V₅Sn (space group Cmmm, No. 65) | r2SCAN+D3(BJ) | volume per atom: 14.2 Å³ per atom
Sc₆Ru₅Ag (space group Immm, No. 71) | PBEsol | mean density of states in a window of roughly ±0.4 eV centred on E_F: 0.619 states/eV per atom | polycrystalline shear modulus in the Voigt-Reuss-Hill approximation: 59.71 GPa | Young's modulus E in the Hill approximation: 157.6 GPa | Voigt-Reuss-Hill Poisson ratio ν_VRH: 0.319 | polycrystalline longitudinal sound velocity: 5.484 km s⁻¹ | shear sound speed (polycrystalline): 2.825 km s⁻¹